- SiH3 adsorbed on Si-terminated Mo3Si(110) precovered with 6.7 I per nm², 1.35 nm² cell: rev-vdW-DF2 shortest bond from adsorbate Si to surface Si 2.31 Å, shortest bond from adsorbate Si to surface Mo 2.76 Å, shortest bond from adsorbate H to surface Mo 1.86 Å, longest Si-H bond length within the adsorbate 1.60 Å
- SiF3(ads) on Si-terminated t-WSi2(112) with preadsorbed Si (14.5 nm⁻²), 1.24 nm² surface supercell: rev-vdW-DF2 (remark: an adsorbed state may be short-lived; the search may have missed a lower arrangement of the layer) shortest bond from adsorbate Si to surface Si 2.34 Å, F-Si bond length within the adsorbate 1.60 Å